Computed values

Within RPBE, interfacial Ge in the Ir(111)/Ti-TiN(111) coincidence interface (Ti-terminated TiN) (one solute atom per 1.02 nm², matched at 16:13 surface cells, rotated by 13.9°, TiN strained by 0.8% and 0.8%) (remark: the same calculation in r2SCAN missed its lab check; an idealized interface, with no sites tried inside the TiN; the conductor would break within itself first) is found to have an effect of solute on work of separation, per solute atom, Rice-Wang (positive = cohesion-enhancing, negative = embrittling), Ir-side fracture surface carrying the solute of -1.54 eV.
Within PBEsol, C54 TiSi2 with Zn substituted on Ti sites at the (131) twin boundary (one solute atom per 0.73 nm², with a the shortest axis and c the longest) (remark: not checked against measurements) is found to have a ΔW_sep per solute atom (Rice-Wang), as-cleaved solute site, negative for embrittlement of -0.53 eV.
titanium impurity at the CSL Σ3 (112)[1-10] symmetric tilt boundary in face-centred cubic rhodium (one solute atom per 0.71 nm²) was studied in r2SCAN (remark: only its sign was checked against measurements), where its Rice-Wang strengthening energy per solute atom (positive = strengthening, negative = embrittling), solute in its most stable site on either fracture surface equals -0.21 eV and its work of separation with solute minus that without, per area (solute at the most stable site of either fracture surface) equals -0.05 J m⁻².
Within r2SCAN, Cu in place of Mo at the CSL interface of tetragonal MoSi2(110) with β-Si3N4(0001) (one solute atom per 0.53 nm², matched at 3:1 surface cells, rotated by 29.9°, Si3N4 strained by 3.1% and 2.8%) (remark: this method missed its lab check; an idealized interface, with no sites tried inside the Si3N4; the fracture surfaces are metastable; includes a transfer of charge that parted faces wouldn't have) is found to have a Rice-Wang change in work of separation per solute atom, solute on the Si3N4 fracture surface (negative if embrittling) of 2.07 eV and a solute effect on work of separation, ΔW_sep per unit area, solute on the Si3N4 cleavage surface of 0.62 J m⁻².
Within r2SCAN, Ge at the coincidence interface of Cu(111) with Ta-terminated WC-type TaN(0001) (one solute atom per 0.66 nm², matched at 4:3 surface cells, rotated by 30°, TaN strained by -0.6% and -0.6%) (remark: this method missed its lab check; an idealized interface, with no sites tried inside the TaN; the host has moments that may be an artifact; the conductor would break within itself first) is found to have an effect of solute on work of separation, per solute atom, Rice-Wang (positive = cohesion-enhancing, negative = embrittling), Cu-side fracture surface carrying the solute of -0.39 eV and a change in ideal work of separation per area, solute remaining on the Cu surface of -0.09 J m⁻².
Within r2SCAN, Bi at the Σ9 (114)[1-10] symmetric tilt grain boundary in fcc Cu (one solute atom per 1.08 nm²) (remark: only its sign was checked against measurements) is found to have a ΔW_sep per solute atom (Rice-Wang), as-cleaved solute site, negative for embrittlement of -1.42 eV and a work of separation with solute minus that without, per area (solute not moved to another surface site after cleavage) of -0.21 J m⁻².
Ta substituting for Co at the coincidence interface of Si-terminated CoSi2(111) with N-terminated WC-type TaN(0001) (one solute atom per 0.86 nm², matched at 7:12 surface cells, rotated by 10.9°, TaN strained by -2.2% and -2.2%) was studied in r2SCAN (remark: this method missed its lab check; an idealized interface, with no sites tried inside the TaN; may depend strongly on the coverage; a lower structure may exist; the clean interface may be only metastable; the conductor would break within itself first; the fracture surfaces are metastable), where its Rice-Wang change in work of separation per solute atom, solute on the CoSi2 fracture surface (negative if embrittling) equals 2.41 eV and its solute effect on work of separation, ΔW_sep per unit area, solute on the CoSi2 cleavage surface equals 0.45 J m⁻².
substitutional Mo on the Ni sublattice at the Σ5 (310)/[001] STGB in fluorite NiSi2 (one solute atom per 0.92 nm²) was studied in PBEsol (remark: not checked against measurements; may depend strongly on the coverage; the fracture surfaces are metastable; the cut leaves faces that lie above the crystal's plain ones), where its ΔW_sep per solute atom (Rice-Wang), as-cleaved solute site, negative for embrittlement equals 0.43 eV.
Within RPBE, Ge at the coincidence interface of Mo(110) with Ta-terminated WC-type TaN(0001) (one solute atom per 1.05 nm², matched at 15:14 surface cells, rotated by 0.4°, TaN strained by 1.4% and -0.7%) (remark: the same calculation in r2SCAN missed its lab check; an idealized interface, with no sites tried inside the TaN) is found to have a Rice-Wang change in work of separation per solute atom, solute on the TaN fracture surface (negative if embrittling) of -0.84 eV.
interfacial Mg in the Rh(111)/N-TiN(111) coincidence interface (N-terminated TiN) (one solute atom per 1.00 nm², matched at 16:13 surface cells, rotated by 13.9°, TiN strained by -0.4% and -0.4%) was studied in RPBE (remark: the same calculation in r2SCAN missed its lab check; an idealized interface, with no sites tried inside the TiN), where its Rice-Wang change in work of separation per solute atom, solute on the TiN fracture surface (negative if embrittling) equals -0.20 eV.
substitutional Ag on Cu sites at the (112)[1-10] symmetric tilt grain boundary of θ-phase CuAl2 (one solute atom per 0.83 nm²) was studied in r2SCAN (remark: not checked against measurements; the fracture surfaces are metastable), where its ΔW_sep per solute atom (Rice-Wang), as-cleaved solute site, negative for embrittlement equals -0.30 eV, its work of separation with solute minus that without, per area (solute not moved to another surface site after cleavage) equals -0.06 J m⁻² and its free-surface segregation energy ΔE_seg^FS in CuAl2, relative to the solute on a substitutional bulk site, with the solute where cleavage leaves it (negative = segregation favored) equals -0.74 eV.
P substitution for Co at the Σ11 (113)[1-10] symmetric tilt GB in fluorite CoSi2 (one solute atom per 0.94 nm²) was studied in PBEsol (remark: not checked against measurements; the fracture surfaces are metastable), where its ΔW_sep per solute atom (Rice-Wang), as-cleaved solute site, negative for embrittlement equals -0.70 eV.
Within PBEsol, Nb segregant at the Σ11 (113)[1-10] STGB in fcc Ir (one solute atom per 0.86 nm²) (remark: only its sign in r2SCAN was checked against measurements) is found to have a ΔW_sep per solute atom (Rice-Wang), as-cleaved solute site, negative for embrittlement of 0.37 eV.
Sc at the Σ13 (431)[-111] STGB in bcc Mo (one solute atom per 1.01 nm²) was studied in r2SCAN (remark: only its sign was checked against measurements), where its Rice-Wang strengthening energy per solute atom (positive = strengthening, negative = embrittling), solute in its most stable site on either fracture surface equals -0.54 eV and its work of separation with solute minus that without, per area (solute at the most stable site of either fracture surface) equals -0.09 J m⁻².
Cl at the Σ11 (113)[1-10] symmetric tilt grain boundary in fcc Au (one solute atom per 0.71 nm²) was studied in r2SCAN (remark: only its sign was checked against measurements), where its Rice-Wang strengthening energy per solute atom (positive = strengthening, negative = embrittling), solute in its most stable site on either fracture surface equals -2.22 eV and its work of separation with solute minus that without, per area (solute at the most stable site of either fracture surface) equals -0.50 J m⁻².
Al at the coincidence interface of Cu(111) with W(110) (one solute atom per 1.11 nm², matched at 10:8 surface cells, rotated by 5.3°, W strained by -0.3% and -2.3%) was studied in PBEsol (remark: the same calculation in r2SCAN missed its lab check; an idealized interface, with no sites tried inside the W; the conductor would break within itself first), where its effect of solute on work of separation, per solute atom, Rice-Wang (positive = cohesion-enhancing, negative = embrittling), W-side fracture surface carrying the solute equals 0.45 eV.
Al substituting for Co at the coincidence interface of Si-terminated CoSi2(111) with Si-terminated 3C-SiC(111) (one solute atom per 1.10 nm², matched at 9:13 surface cells, rotated by 13.9°, SiC strained by 1.5% and 1.5%) was studied in RPBE (remark: the same calculation in r2SCAN missed its lab check; an idealized interface, with no sites tried inside the SiC; includes a transfer of charge that parted faces wouldn't have), where its Rice-Wang change in work of separation per solute atom, solute on the SiC fracture surface (negative if embrittling) equals -1.27 eV.
Within r2SCAN, Cl at the (20-21)[1-210] symmetric tilt grain boundary in hcp Ru (one solute atom per 0.72 nm²) (remark: only its sign was checked against measurements; the host has moments that may be an artifact) is found to have a ΔW_sep per solute atom (Rice-Wang), as-cleaved solute site, negative for embrittlement of -4.08 eV and a work of separation with solute minus that without, per area (solute not moved to another surface site after cleavage) of -0.91 J m⁻².
Within PBEsol, interstitial C at the coincidence interface of B20 CoSi(001) with TiN(001) (one solute atom per 0.77 nm², matched at 4:9 surface cells, rotated by 0°, TiN strained by -2.4% and -2.4%) (remark: the same calculation in r2SCAN missed its lab check; an idealized interface, with no sites tried inside the TiN; the interface was relaxed in a higher electronic state) is found to have a Rice-Wang change in work of separation per solute atom, solute on the CoSi fracture surface (negative if embrittling) of 0.55 eV.
Within RPBE, Nb at the coincidence interface of Cu(111) with Ti-terminated TiN(111) (one solute atom per 0.66 nm², matched at 4:3 surface cells, rotated by 30°, TiN strained by -2.4% and -2.4%) (remark: the same calculation in r2SCAN missed its lab check; an idealized interface, with no sites tried inside the TiN; the conductor would break within itself first) is found to have an effect of solute on work of separation, per solute atom, Rice-Wang (positive = cohesion-enhancing, negative = embrittling), Cu-side fracture surface carrying the solute of 0.59 eV.
Within PBEsol, substitutional W on the Ni sublattice at the NiAl(110)/bcc Ta(110) coincidence interface (one solute atom per 0.70 nm², matched at 2:3 surface cells, rotated by 0°, Ta strained by 0.1% and 0.1%) (remark: the same calculation in r2SCAN missed its lab check; an idealized interface, with no sites tried inside the Ta; the conductor would break within itself first) is found to have an effect of solute on work of separation, per solute atom, Rice-Wang (positive = cohesion-enhancing, negative = embrittling), Ta-side fracture surface carrying the solute of 1.46 eV.